First-principles data

Crystal & Symmetry & System & Theory & Remark & Result \\
\hline
MgZrPdCu & F-43m & (110) surface, 11.3 Å film & optB88-vdW & doubtful & mean density of states in a window of roughly ±0.2 eV centred on E$_{F}$ 0.787 states/eV per atom \\
trigonal intermetallic Mn$_{2}$Ga$_{2}$Sn & #164 & (0001) face, 14.9 Å thin film & GGA-PBEsol & - & mean density of states in a window of roughly ±0.2 eV centred on E$_{F}$ 0.685 states/eV per atom; spin polarisation near the Fermi level -33.20 %; largest single-site spin moment (m$_{max}$) 2.648 μB \\
rhombohedral intermetallic Sr$_{2}$IrZn & #160 & (11-20) face, 10.8 Å thin film & HSE & - & mean density of states in a window of roughly ±0.2 eV centred on E$_{F}$ 0.544 states/eV per atom \\
hexagonal intermetallic YRhZn & #189 & (10-10) face, 6.1 Å thin film & r²SCAN+rVV10 & - & mean density of states in a window of roughly ±0.2 eV centred on E$_{F}$ 0.498 states/eV per atom \\